We ran r2SCAN+D3(BJ) on bismuthinite (Bi2S3) (space group Pnma) (+1.5% biaxial strain in the (100) plane, other dimensions held) (remark: without LO-TO splitting) and found that its top zone-centre optical mode is 305 1/cm.
We ran HSEsol on CaLaPdZn2 (space group Imm2) (+2.4% biaxial strain in the (100) plane) (remark: without LO-TO splitting) and found that its top zone-centre optical mode is 214 1/cm.